First-principles data

[PBE] PbSn3O4 (space group Cm, No. 8): conduction-band effective mass = 0.28 m_e
[mBJ] Li3PO4 (space group Pnma): conduction-band effective mass = 0.74 m_e
[LDA] HfZrSnS6 (space group P3m1, No. 156): conduction-band effective mass = 0.50 m_e
[PBE] ordered Hf0.5Ti0.5O2 (space group Pmmn, No. 59): conduction-band effective mass = 0.98 m_e
[SCAN] Li2CaSiO4 (space group I-42m, No. 121), P = 2.5 GPa: conduction-band effective mass = 0.51 m_e
[PBE] Be3HgS2Te2 (space group R3m, No. 160): conduction-band effective mass = 0.21 m_e
[r²SCAN+D3(BJ)] ordered Ga0.625Al0.375Se (space group P3m1, No. 156): conduction-band effective mass = 0.57 m_e
[vdW-DF-cx] LuCuF2Cl2 (space group P4mm, No. 99): conduction-band effective mass = 0.37 m_e
[WC] Mg3SSeTe (space group P3m1), at 2 GPa: conduction-band effective mass = 0.21 m_e
[r2SCAN] LaScTa2S8 (space group Cm, No. 8) (remark: doubtful): conduction-band effective mass = 0.74 m_e
[PBE] Sr2HfPbO6 (space group C2/m, No. 12): conduction-band effective mass = 0.39 m_e
[mBJ] Zr3GeO8 (space group Cm, No. 8): conduction-band effective mass = 1.11 m_e
[PBE] MgGeO3 (space group I4/mcm, No. 140), P = 5 GPa: conduction-band effective mass = 0.31 m_e
[PBE] β-PbF2, -1.2% (001) biaxial strain: conduction-band effective mass = 0.70 m_e
[PBEsol+D3(BJ)] AlB3N2P2 (space group Pmm2, No. 25): conduction-band effective mass = 0.49 m_e
[PBE] ordered PbS0.2Te0.8 (space group I4/mmm, No. 139): conduction-band effective mass = 0.19 m_e
[r2SCAN] Hf4Pt3NiGe4 (space group R3m), on the lattice of Ti4Pt3NiGe4: conduction-band effective mass = 1.15 m_e
[non-SCC DFTB (tight binding)] w-BN (space group P63mc, No. 186): conduction-band effective mass = 0.74 m_e
[RPBE] rock-salt LiCl (space group Fm-3m, No. 225), P = 1.5 GPa: conduction-band effective mass = 0.48 m_e
[PBE+D3] Ga2SeS (space group P63mc), -2% uniaxial strain along [1-100]: conduction-band effective mass = 0.16 m_e
[PBE] Sc5InN6 (space group P2/m, No. 10): conduction-band effective mass = 0.28 m_e
[r2SCAN] ScPb2NbO6 (space group Amm2) (remark: doubtful): conduction-band effective mass = 1.04 m_e
[r2SCAN] LuAgS2 (space group I41/amd, No. 141), +0.8% (100) biaxial strain: conduction-band effective mass = 0.29 m_e
[GFN1-xTB (tight binding)] ordered Ge0.5Si2.5N4 (space group I-4, No. 82), -1% (110) biaxial strain: conduction-band effective mass = 0.97 m_e
[PBEsol] beta-GaAlO3, ε_[100] = +0.8%, uniaxial: conduction-band effective mass = 0.31 m_e
[optB88-vdW] Ca2AsBr (space group P-6m2, No. 187): conduction-band effective mass = 0.25 m_e
[PBE+rVV10L] Mn2AsCl (space group P-6m2, No. 187): conduction-band effective mass = 1.69 m_e
[PBEsol] ZnSe (space group R3m), +1.5% biaxial strain in the (0001) plane, other dimensions held: conduction-band effective mass = 0.09 m_e [experiment: unstrained ZnSe (phase not stated): electron mass = 0.16 m_e (4.2 K, photoluminescence)]
[BLYP+D3] Si2N2O (space group Cmc21): conduction-band effective mass = 0.52 m_e
[PBE] HAlO2, isolated sheet, +2.4% in-plane uniaxial strain perpendicular to the shortest lattice vector, other dimensions fixed (remark: doubtful: the differences between the cells may be largely numerical noise or rounding): conduction-band effective mass = 0.67 m_e
[LDA] CsPbFBr2 (space group P4/mmm, No. 123), uniaxial strain ∥ [110]: -2.25%, transverse dimensions constant: conduction-band effective mass = 0.19 m_e
[PBE] ordered Sn0.75Si0.25O2 (space group R-3, No. 148), +1% (0001) biaxial strain: conduction-band effective mass = 0.17 m_e